First-principles data

Task: estimate the HSE06 (relaxed in HSE06) result for a self-trapped hole center in the peroxide configuration (q = +2) in amorphous In-Ga-Zn oxide (2:1:1 cation ratio) (on atoms within a few Å of an O site at the top of the valence band, originally bonded to Zn at 1.92 Å, In at 2.06 Å, In at 2.13 Å) (remark: a learned potential made the glass; not checked against measurements, and a related check on crystals missed; one site in one model).
Answer: effective correlation energy U -0.50 eV

Q: What does r2SCAN give for N_O in a-InGaZnO₄ (cooling rate 270 K/ps) (at an O site originally bonded to Ga at 1.82 Å, In at 2.13 Å, In at 2.18 Å) (remark: a learned potential made the glass; not checked against measurements, and a related check on crystals missed; a single hole may be bound too weakly; one site in one model)?
A: The effective correlation energy U is 0.67 eV.

Q: What does HISS give for a threefold-coordinated Si atom (O_3≡Si•) near the interface of SiO₂ on Si(001) (model 4) (3.3 Å into the amorphous SiO2 from interface 1) (remark: one site in one model; its depth differs with its charge; the same calculation in HSE06 missed its lab check)?
A: The Hubbard U of the defect level, U_eff, with q = 0 as the middle charge state is 1.57 eV.

Q: What does HSE06 give for self-trapped holes (a peroxide at charge +2) in amorphous Ga-Zn oxide (Ga:Zn = 1:1) (on atoms within a few Å of an O site at the top of the valence band, originally bonded to Zn at 1.89 Å, Zn at 1.90 Å, Zn at 1.91 Å) (remark: a learned potential made the glass; not checked against measurements, and a related check on crystals missed; a single hole may be bound too weakly; one site in one model; a lower form of another sort isn't counted)?
A: The effective correlation energy U is -0.28 eV.

Q: What does DD-PBE0 give for O_i in a-Ga-Zn-O (Ga:Zn = 2:1) (at a site where it rests at charge 0 as a peroxide ion, with O bonded to Ga at 2.04 Å, Ga at 2.21 Å, and O bonded to Zn at 1.94 Å, Ga at 2.03 Å) (remark: a learned potential made the glass; not checked against measurements, and a related check on crystals missed; a single hole may be bound too weakly; one site in one model)?
A: The effective correlation energy U is -0.48 eV.

Task: estimate the HSE06 (relaxed in HSE06) result for N on O's site in amorphous In-Zn oxide (In:Zn = 1:5) (at an O site originally bonded to Zn at 2.02 Å, Zn at 2.04 Å, Zn at 2.05 Å, In at 2.30 Å) (remark: a learned potential made the glass; not checked against measurements, and a related check on crystals missed; one site in one model).
Answer: effective correlation energy U -0.51 eV

Q: What does HSE06 give for interstitial H near the interface of nitrided SiO2 on the polar faces of 4H-SiC (1.9 Å into the amorphous SiO2 from interface 1, the Si face, (0001), of 4H-SiC against nitrided SiO2, bonded to 1 N at charge +1, bonded to 1 Si at charge -1) (remark: one site in one model; this method missed its lab check)?
A: The Hubbard U of the defect level, U_eff, with q = 0 as the middle charge state is -3.03 eV.

Task: estimate the HISS result for H_i near the a-Hf₀.₅Zr₀.₅O₂/a-SiO₂ interface (0.1 Å into the amorphous Hf0.5Zr0.5O2 from interface 1, bonded to 1 O at charge +1, bonded to 1 Hf at charge -1) (remark: one site in one model; includes a wider rearrangement of the stack; not converged with the cell's size; its depth differs with its charge; the same calculation in HSE06 missed its lab check).
Answer: Hubbard U of the defect level, U_eff, with q = 0 as the middle charge state -3.70 eV

Task: estimate the HISS result for a-HfO₂/a-Al₂O₃ interface with a nearby oxygen vacancy (0.5 Å into the amorphous Al2O3 from interface 2, at a site bonded to 2 Al + 1 Hf) (remark: one site in one model; the same calculation in HSE06 missed its lab check).
Answer: Hubbard U of the defect level, U_eff, with q = 0 as the middle charge state 2.33 eV and Hubbard U of the defect level, U_eff, with q = -1 as the middle charge state -0.17 eV

Task: estimate the HSE06 result for a-Al₂O₃/a-In₃GaZn₂O₈ interface with a nearby oxygen vacancy (0.1 Å into the amorphous In3GaZn2O8 from interface 1, at a site bonded to 1 Al + 1 Ga + 1 In) (remark: one site in one model; a lower structure may be missing; this method missed its lab check).
Answer: Hubbard U of the defect level, U_eff, with q = +1 as the middle charge state -1.19 eV

Task: estimate the HSE06 (relaxed in HSE06) result for N occupying the oxygen site in a-In₂O₃ (at an O site originally bonded to In at 2.12 Å, In at 2.12 Å, In at 2.18 Å, In at 2.25 Å) (remark: a learned potential made the glass; not checked against measurements, and a related check on crystals missed; one site in one model).
Answer: effective correlation energy U -0.84 eV

Task: estimate the TASK result for H_i near the a-Al₂O₃/a-InGa₃Zn₂O₈ interface (0.6 Å into the amorphous InGa3Zn2O8 from interface 1, bonded to 1 O at charge +1, bonded to 1 Zn at charge -1) (remark: one site in one model; its depth differs with its charge; the same calculation in HSE06 missed its lab check).
Answer: Hubbard U of the defect level, U_eff, with q = 0 as the middle charge state -4.13 eV